crystal; space group; system; method; result
C32H34BO4N; P1; -; r²SCAN+D4; volume 9 Å³/atom
Ba6Hf3O10(O2)2; C2/m; -; r²SCAN+rVV10; volume 16 Å³/atom
trigonal MoGaAl; P3212; (0001) facet; RPBE; adsorption energy of C by RPBE 2.08 eV
Sc3Zr6Ga2Ge6Te; Pnma; -; r²SCAN+rVV10; volume 19 Å³/atom